We ran HISS on N-vacancy defect near the interface between Si4O5N2 and Si(001) (distance to interface 2 = 0.1 Å, in a-Si4O5N2, Si coordination number 3) (remark: one site in one model; a metastable level in HSE06; the defect moves or rebonds away from this site; the same calculation in HSE06 missed its lab check) and found that its ε(+1/0) − E_VBM, Si is 1.35 eV.
We ran TASK on a Si dangling bond (backed by three Si) near the interface of HfO2/SiO2 on Si(001) (model 2) (0.6 Å into the Si from interface 4, the lower (001) face of Si against SiO2) (remark: one site in one model; one charge is only metastable; the same calculation in HSE06 failed its lab check) and found that its ε(+1/0) − E_VBM, Si is -0.40 eV.
We ran r2SCAN on a Si vacancy near the interface of SiO2 on Si(001) under 1.5% biaxial compression (site with 4 bonded Si neighbours, 7.7 Å into Si from interface 1) (remark: one site in one model; one charge is only metastable; the same calculation in HSE06 missed its lab check) and found that its ε(+2/+1) − E_VBM, Si is -0.42 eV, its ε(+1/0) − E_VBM, Si is -0.18 eV and its ε(-1/-2) − E_VBM, Si is 0.64 eV.
We ran r2SCAN on a Si dangling bond (backed by two Si and one O) with P in place of the Si near the interface of Al2O3 on Si(001) (d = 0.6 Å into Si, interface 2: lower Si(001)/Al2O3) (remark: one site in one model; one charge is only metastable; the same calculation in HSE06 missed its lab check) and found that its ε(0/-1) − E_VBM, Si is -0.41 eV.